Computed values

- tetragonal CoIrNi$_{2}$Si$_{2}$ (P4mm): SevenNet-l3i5 (machine-learned potential) formation energy from the elements -0.53 eV/atom